First-principles data

## an O vacancy in amorphous In-La oxide (In:La = 5:1), mean over sites
DD-PBE0 results
remark: a learned potential made the glass; not checked against measurements; only 4 of 12 sites gave a value; in r2SCAN it would probably ionise first at most sites; a larger cell would probably lower r2SCAN's barrier at most sites
lowest single-hop barrier (charge 0, the vacancy moves): 1.67 eV

## MoN [Pnma], Be_{Mo}, rich limits from the elemental reference phases or the onset of spontaneous vacancy formation, neglecting secondary compound phases
RPBE on r²SCAN geometries results
remark: not checked against measurements; the perfect host can distort, which makes this less sure
solution energy (Mo-rich, Be from bulk Be): 0.24 eV
solution energy (N-rich, Be from bulk Be): -0.20 eV

## a-In-Zn-O (cation ratio In:Zn = 1:5), O atom (bonded to 4 Zn; 3.24 Å from the defect) at interstitial H (charge -1; as H on metal; nearest metals Zn at 1.7 Å, Zn at 1.8 Å, Zn at 2.2 Å, Zn at 2.7 Å and Zn at 2.7 Å)
r2SCAN meta-GGA results
remark: such values missed their lab check; a learned potential made the glass; usually not the lowest form at this charge
quadrupole coupling C_Q of ¹⁷O: -1.70 MHz
field-gradient asymmetry η: 0.48

## fluorinated anatase TiO2 (101) slab with 10.3 F atoms per square nanometre, ligand transfer F* + AlCl(CH3)2 → CH3* + AlFCl(CH3), which hands CH3 to a top Ti atom (originally bonded to 4 O and 2 F), 1.16 nm² surface cell
transition-state theory on HSE06-D3(BJ)//r²SCAN+rVV10 results
remark: r2SCAN+rVV10 missed its lab check on barriers; a higher saddle may lie on the way; its electronic state is in doubt; the path was followed in a higher electronic state; the products lie above the transition state
log10 of the rate constant of crossing the barrier in s⁻¹ (from the adsorbed state, 150 °C): 4.9
log10 of the rate constant of crossing the barrier in s⁻¹ (from the adsorbed state, 250 °C): 6.0
log10 of the rate constant of crossing the barrier in s⁻¹ (from the adsorbed state, 350 °C): 6.8

## a-In-Zn-O (cation ratio In:Zn = 1:3), Zn atom (bonded to 4 O; 2.68 Å from the defect) at interstitial H (charge -1; as a hydroxyl; nearest metals In at 2.6 Å, Zn at 2.7 Å, In at 2.7 Å, Zn at 2.9 Å and Zn at 2.9 Å)
HSE06 on r²SCAN geometries results
remark: such values missed their lab check; a learned potential made the glass; it may ionize in a larger cell; metals trap two of the electrons, and in HSE06 such forms are almost never as stable as charge +1; includes a lasting rearrangement of the glass
quadrupole coupling C_Q of ⁶⁷Zn: 17.6 MHz

## the aqueous cleavage of the Si-N bond of Si(OH)3-NHSi(OH)3 (a cluster model of silicon nitride) by F⁻ with NH4⁺, 3 further explicit waters, etchant at 1 mol/L, its parts already together, associative path
ωB97M-V/SMD//B3LYP-D4 results
remark: this method missed its lab check; the change with temperature is unreliable; ωB97M-V's Si-N barriers are far below those from measured etch rates
Gibbs energy barrier at 80 °C (largest rise from the reactants or any minimum reached first): 47.8 kJ/mol
log10 of the Eyring rate per bond in s⁻¹ (80 °C, 1 mol/L of preassociated etchant): 5.8

## free-standing (-111) slab of monoclinic (P21/c) ZrO2 with 6 cation layers, bare termination, 44 Å² cell containing 1 Nb in place of Zr and 1 N in place of O, at the outermost cation layer
PBEsol on r²SCAN+rVV10 geometries results
remark: the same calculation in r2SCAN+rVV10 missed its lab check
segregation energy from the film's middle (negative if favorable): -0.445 eV per Nb

## TaSi2 [P6222], free-standing (10-10) nanofilm (thickness 0.78 nm), 11-layer slab, Si-terminated on both sides, outermost Si–Si interlayer spacing 0.66 Å before relaxation
RPBE on rescaled r²SCAN geometries results
remark: not checked against measurements
excess energy over the bulk crystal (0 K, surplus atoms referred to diamond Si): 0.419 eV/atom
excess energy per nominal surface area (0 K, surplus atoms referred to diamond Si): 1.79 J/m²

## O_i near the a-Al2O3/a-SiO2 interface, inside the amorphous Al2O3 film, 4.7 Å off interface 1, +1 state bonded to 2 aluminum and 1 oxygen, -2 state bonded to 3 aluminum
HSE06 hybrid DFT results
remark: one site in one model
net spin moment (charge state -1): 1 μB
length of the O atom's shortest bond, to Al (charge state -1): 1.917 Å
intrinsic atomic orbital (IAO) charge of the O atom (charge state -1): -0.54 e
largest Hirshfeld spin of one atom, on O (charge state -1): 0.64 μB

## an O vacancy near the interface of amorphous La2O3 on amorphous SiO2, 2.4 Å into the amorphous La2O3 from interface 1, at a site bonded to 3 La
TASK results
remark: one site in one model; a lower structure may be missing; the same calculation in HSE06 missed its lab check
transition level above valence band of amorphous La2O3 (+2/+1): 2.88 eV

## ordered Hf0.5Zr0.5O2 [Pc], La_{Zr}, total magnetization (μB): 3 for q = +2, 2 for q = +1
HSE06 hybrid DFT results
remark: the same atoms are lower as another defect; the spin is unsure; such values missed their lab check
effective phonon energy (charge +2, along the +2/+1 configuration coordinate): 28 meV
relaxation energy (charge +1, from the geometry of charge +2): 1.39 eV
Huang Rhys factor (charge +1, from the geometry of charge +2): 39
effective phonon energy (charge +1, along the +2/+1 configuration coordinate): 31 meV

## bare, unpassivated (001) surface of the C54 polymorph of TiSi2, C atom (in C9H17N2Zr; bonded to H, 2 C and Zr; one of 5 alike) of reacted ZrCp(NMe2)3 (split into C9H17N2Zr (on Si and Ti) and C2H6N (on Ti)), adsorption density 0.64 nm⁻²
RPBE ΔSCF on r²SCAN+rVV10 geometries results
remark: not checked against measurements; the thin slab distorts; the surface is metastable, as it has a lower form; other products may be lower; a charge-transfer final state, so the main line may lie higher
core-level C 1s binding-energy shift (relative to C bonded to H, 2 C and Zr in gaseous ZrCp(NMe2)3, after adding the adsorbate-free surface's work function): -1.23 eV